{"compound": "La-doped rocksalt Zn0.67Mg0.33O with La on 12.5% of cation sites and charge-compensating cation vacancies on 6.25%", "system": "σ = 0, single SQS configuration, Zn23Mg16La6O48", "method": "LDA", "remark": "not checked against measurements", "a [Å]": 4.364}
{"compound": "(Mg, Sn)-codoped w-GaN with Mg on 16.7% and Sn on 16.7% of cation sites", "system": "σ = 0, single SQS configuration, Ga32Mg8Sn8N48", "method": "HSE06", "remark": "not checked against measurements", "a [Å]": 3.265, "unit-cell parameter c [Å]": 5.272}